DFT results

With HSE06, we obtain for sodium yttrium ruthenium hydride (NaYRuH<sub>6</sub>) (F-43m, cubic) (biaxially strained by -2.4% in the (111) plane, cell otherwise fixed) a calculated smallest direct gap of 4.068 eV.
Calculations on NaPSe<sub>2</sub> (R-3m, rhombohedral) (lattice parameters set to NaAsSe<sub>2</sub> values) with LC-ωPBE yield a calculated smallest direct gap of 5.614 eV.